{"compound": "polar o-phase (Pca21) HfO2 (100) film with 6 layers of metal ions and vacuum on both sides", "system": "polar axis along c, 1 H2O adsorbed on each surface per 25 Å² cell", "method": "r²SCAN+rVV10", "remark": "not checked against measurements", "surface stress fxx (x along the 5.01 Å cell edge, tensile > 0) [N/m]": -0.75, "surface stress in the in-plane direction orthogonal to the 5.01 Å edge of the surface cell (positive values tensile) [N/m]": -0.86, "shear surface stress abs(f12) (axis 1 along the 5.01 Å lattice vector) [N/m]": 1.94}